Simulation summary

compound; symmetry; system; functional; remark; result
amorphous GaZnO_x (Ga/Zn = 2/1); -; "Zn atom (bonded to 4 O; 3.66 Å from the defect) at an O vacancy holding one H (charge +1; as H on metal; the missing O was bonded to 2 Ga and 1 Zn; nearest metals Ga at 1.6 Å, Zn at 1.9 Å, Ga at 2.1 Å, Zn at 3.4 Å and Zn at 3.7 Å)"; HSE06 on r²SCAN geometries; "such values missed their lab check; a learned potential made the glass"; ⁶⁷Zn NMR quadrupolar coupling parameter C_Q 30.3 MHz
diamond-cubic Ge; #227; P_Ge–Oᵢ complex, at the measured lattice, charge +1, Cs symmetry, local vibrational mode: the 3rd highest of 4; r2SCAN; -; "proportion of the vibrational mode's kinetic energy localised on the phosphorus of the defect 0.81; mode KE fraction on one Ge (2.38 Å from defect P) 0.10; squared amplitude of the normalised mass-weighted eigenvector on a Ge atom 2.39 Å from the defect P, larger of 2 such values 0.03; lesser of the fractional contributions to the mode kinetic energy from the 2 Ge neighbours 2.39 Å away from the P of the defect 0.03; angle of the mode eigenvector to a ⟨111⟩ axis at the defect's phosphorus atom 5 deg"